Computed values

Ba2Sr6Au (Fm-3m), neutral Ba interstitial, 36-atom cell / DFT (r2SCAN) / D(E) averaged from about 0.4 eV below to about 0.4 eV above EF: 1.159 states/eV per atom
MnCo2Sn (Fm-3m), V substituting for Co, 1 in 16 / DFT-PBEsol (remark: doubtful) / D(E) averaged from about 0.4 eV below to about 0.4 eV above EF: 0.499 states/eV per atom / spin polarization ratio near the Fermi energy: 34.44 % / total magnetic moment per cell: 36.31 μB / maximum local spin moment: 3.165 μB
MnAl12 (Im-3), Pb substituting for Mn, 1 in 4 / DFT (r2SCAN) / D(E) averaged from about 0.4 eV below to about 0.4 eV above EF: 0.354 states/eV per atom
PtTiNb2S8 (P3m1, trigonal) / HSE06+D3(BJ) / D(E) averaged from about 0.4 eV below to about 0.4 eV above EF: 0.304 states/eV per atom
Mo3Re2S10 (Cm, monoclinic), Va_Re^0 defect (site 2 of 2), supercell size: 30 atoms / optB86b-vdW (remark: doubtful: the average over energy may be far from the value at the Fermi level itself, and can even change the other way) / D(E) averaged from about 0.4 eV below to about 0.4 eV above EF: 0.314 states/eV per atom
Zr3TaS8 (R-3m), Nb substituting for Ta, 1 in 4 / rVV10 / D(E) averaged from about 0.4 eV below to about 0.4 eV above EF: 0.342 states/eV per atom
La2Zn3Ga2 (C2/m, monoclinic) / DFT (LDA) / D(E) averaged from about 0.4 eV below to about 0.4 eV above EF: 0.573 states/eV per atom
Ca4La (R-3m, rhombohedral), Va_Ca^0 defect (next to 9 Ca and 3 La), supercell size: 35 atoms / DFT-PBEsol / D(E) averaged from about 0.4 eV below to about 0.4 eV above EF: 1.399 states/eV per atom
Y3MnAl3SiGe (P-6, hexagonal) / TM / D(E) averaged from about 0.4 eV below to about 0.4 eV above EF: 0.463 states/eV per atom / spin polarization ratio near the Fermi energy: -40.03 % / maximum local spin moment: 2.218 μB
LaScZn2 (P4/mmm) / DFT (LDA) / D(E) averaged from about 0.4 eV below to about 0.4 eV above EF: 0.941 states/eV per atom
TiSnS2Se2 (Cm, monoclinic) / DFT-PBEsol (remark: doubtful: the average over energy may be far from the value at the Fermi level itself, and can even change the other way) / D(E) averaged from about 0.4 eV below to about 0.4 eV above EF: 0.304 states/eV per atom
Sr2Pt3AgAl4 (P-4m2, tetragonal), Va_Al^0 defect (site 2 of 3), supercell size: 30 atoms / OFR2 / D(E) averaged from about 0.4 eV below to about 0.4 eV above EF: 0.507 states/eV per atom
Y5Ge3 (P6_3/mcm, hexagonal), Zr_Y defect (8-fold site), sublattice concentration 1/20 / hybrid DFT (HSE06) / D(E) averaged from about 0.4 eV below to about 0.4 eV above EF: 0.447 states/eV per atom
Zr2AuC (P63/mmc) / SOGGA / D(E) averaged from about 0.4 eV below to about 0.4 eV above EF: 0.710 states/eV per atom
Sr2Au3Ga6 (P31m), neutral Ga vacancy (3-fold site), 33-atom cell / HSE12s / D(E) averaged from about 0.4 eV below to about 0.4 eV above EF: 0.347 states/eV per atom
PdRhSe3 (R-3, rhombohedral) / optB88-vdW / D(E) averaged from about 0.4 eV below to about 0.4 eV above EF: 0.565 states/eV per atom
HfZr2Ti3N6 (P2/m, monoclinic), B_N defect (next to 4 Ti and 2 Zr), sublattice concentration 1/12 / DFT-PBEsol / D(E) averaged from about 0.4 eV below to about 0.4 eV above EF: 0.384 states/eV per atom
Hf2Cu2Ga (P4/mbm), neutral Cu vacancy, 30-atom cell / BEEF-vdW / D(E) averaged from about 0.4 eV below to about 0.4 eV above EF: 0.687 states/eV per atom
Sr4AuZn3 (Pmm2, orthorhombic) / optB88-vdW / D(E) averaged from about 0.4 eV below to about 0.4 eV above EF: 0.805 states/eV per atom
CaZnSi (P6_3/mmc, hexagonal) / BEEF-vdW / D(E) averaged from about 0.4 eV below to about 0.4 eV above EF: 0.248 states/eV per atom
ordered Zr0.5Ti0.5Se2 (P2/m, monoclinic) / DFT (LDA) / D(E) averaged from about 0.4 eV below to about 0.4 eV above EF: 0.311 states/eV per atom
ordered Mg2.5Zn0.5In (C2/m, monoclinic) / DFT (LDA) / D(E) averaged from about 0.4 eV below to about 0.4 eV above EF: 0.383 states/eV per atom
NbPd2 (Immm) / DFT-PBEsol / D(E) averaged from about 0.4 eV below to about 0.4 eV above EF: 0.624 states/eV per atom
Sr2Pd3AuGa4 (P-4m2, tetragonal), Li_Ga defect (site 1 of 3), sublattice concentration 1/16 / N12 / D(E) averaged from about 0.4 eV below to about 0.4 eV above EF: 0.495 states/eV per atom
TiMoCN (P3, trigonal), Va_N^0 defect, supercell size: 36 atoms / r2SCAN+SOC / D(E) averaged from about 0.4 eV below to about 0.4 eV above EF: 0.387 states/eV per atom
MnPdTe2 (R3m, rhombohedral), Bi_Te defect (next to 3 Mn and 1 Pd), sublattice concentration 1/14 / rVV10 / D(E) averaged from about 0.4 eV below to about 0.4 eV above EF: 0.540 states/eV per atom / spin polarization ratio near the Fermi energy: 20.76 % / total magnetic moment per cell: 24.07 μB / maximum local spin moment: 3.731 μB
RhPt2CuNi4 (I4/mmm, tetragonal) / hybrid DFT (HSE06) / D(E) averaged from about 0.4 eV below to about 0.4 eV above EF: 0.409 states/eV per atom / spin polarization ratio near the Fermi energy: -35.19 % / maximum local spin moment: 1.194 μB
SrCa3Pt (Pm-3m, cubic) / DFT (r2SCAN) / D(E) averaged from about 0.4 eV below to about 0.4 eV above EF: 0.642 states/eV per atom
RhPt3Cu12 (P4/mmm, tetragonal), Ni_Cu defect (site 3 of 5), 8.33% Ni-doped / DFT (LDA) / D(E) averaged from about 0.4 eV below to about 0.4 eV above EF: 0.777 states/eV per atom
CeCr2CSi2 (P4/mmm, tetragonal), Va_Cr^0 defect, supercell size: 24 atoms / hybrid DFT (HSE06) / D(E) averaged from about 0.4 eV below to about 0.4 eV above EF: 0.421 states/eV per atom
A15 Nb3Si, As_Si defect, sublattice concentration 1/8 / SG4 / D(E) averaged from about 0.4 eV below to about 0.4 eV above EF: 1.053 states/eV per atom
Rh2Pt (Pnma, orthorhombic) / hybrid DFT (HSE06) / D(E) averaged from about 0.4 eV below to about 0.4 eV above EF: 1.090 states/eV per atom